Calculated properties

Crystal; System; Method; Remark; Infrared intensity (per cell, field normal to the surface) [km/mol]
OH-terminated α-cristobalite SiO₂(101) with 4.9 single Si-OH groups per nm²; "band of the bend of OH bonded to Si (mixed with the Si-O stretch of OH bonded to Si; motion of the slab's own bonds; the lower in wavenumber of 2 such; one mode per cell) at the reacting site after the step O-HfBr3* + H2O → O-HfBr2(OH)* + HBr (earlier: HfBr4 binds at O-H and loses Br as HBr), cell area 1.6 nm²"; PBEsol; "not checked against measurements; the product may have lower forms"; 20